Simulation summary

[ωB97M-V//ωB97X-D3(BJ)] gaseous MnCp(CO)(NH3)⁺, cation of: ammine(carbonyl)(cyclopentadienyl)manganese (remark: a ground state's spin is unsure): spin multiplicity of the ground state = 6
[ωB97M-V//ωB97X-D3(BJ)] gaseous Ru(OOH)Cl3: ground-state spin multiplicity = 1
[ωB97M-V//ωB97X-D3(BJ)] gaseous RuH(hfac)(CO)2⁻, anion of: dicarbonyl(hexafluoroacetylacetonato)hydridoruthenium: spin multiplicity of the ground state = 2
[ωB97M-V//ωB97X-D3(BJ)] gaseous IrOCl(CO)2 (remark: a ground state's spin is unsure): ground-state spin multiplicity = 3
[ωB97M-V//ωB97X-D3(BJ)] gaseous W(CH3O)4Cl: ground-state spin multiplicity = 2
[ωB97M-V//ωB97X-D3(BJ)] gaseous SiH(N(CH2)(CH3))(N(CH3)2)2: ground-state spin multiplicity = 2